Computed values

GGA-PBEsol predicts that MgCa$_{2}$PAs (space group Cmc2$_{1}$) has a volume per atom of 23.9 A^3/atom.
DFT-LDA gives Sn$_{2}$PbRb$_{2}$Se$_{4}$ (space group C2/m) (remark: doubtful: it includes the strain energy of another functional's geometry) a formation energy of -0.77 eV per atom.
GGA-PBEsol gives the Fr$_{3}$OI(10$\bar{1}$0) surface (space group P6$_{3}$/mmc) (21.1 Å thin film) a calculated VBM–CBM gap of 1.46 eV.
GGA-PBEsol gives the Pd$_{13}$Rh$_{2}$(001) surface (space group P$\bar{1}$) (7.6 Å thin film) a WF of 4.90 eV.
N12 predicts that niobium replacing hafnium (NbHf) in NiHfP (space group Pnma) (sublattice concentration 1/8) (remark: doubtful: it includes the strain energy of another functional's geometry) has a ΔE$_{sub}$ of 0.56 eV.
HSE gives the B8 MgTe(11$\bar{2}$0) surface (12.5 Å thin film) a mean nearest-neighbor separation of 2.863 Å, an extent of the slab's atomic coordinates along the surface normal of 13.45 Å and a min. internuclear distance of 2.861 Å.
HSE predicts that the (110) surface of Pd5Ag3 (space group Fmmm) (4.5 Å film) has an electronic DOS in a window of about ±0.2 eV centered on the Fermi energy of 0.404 states/eV per atom.
GGA-PBEsol gives the ordered Mg$_{0.5}$Hg$_{0.5}$Te(100) surface (space group Pmn2$_{1}$) (4.6 Å thin film) an IP of 5.44 eV.
HSE predicts that In$_{2}$CuPt$_{9}$ (space group P4/mmm) has an electronic DOS in a window of about ±0.4 eV centered on the Fermi energy of 0.608 states/eV per atom.
DFT-LDA predicts that the K$_{2}$BC$_{3}$N$_{3}$(010) surface (space group Fdd2) (10.0 Å thin film) has an IP of 3.97 eV.
r²SCAN predicts that CaHfSiO5 (space group C2/c) has a formation energy of -3.47 eV per atom.
PET-MAD-S 1.6 (machine-learned potential) predicts that ordered Cs$_{0.5}$K$_{0.5}$CdSb (space group P$\bar{3}$m1) has a single-crystal elastic constant C44 of 11.71 GPa, a Poisson's ratio ν$_{H}$ in the Hill approximation of 0.205, a v$_{L}$ (polycrystal) of 3.078 km/s, a transverse wave speed c$_{T}$ in a polycrystalline solid of 1.875 km/s and an elastic Debye temperature θ$_{D}$ of 184.2 K.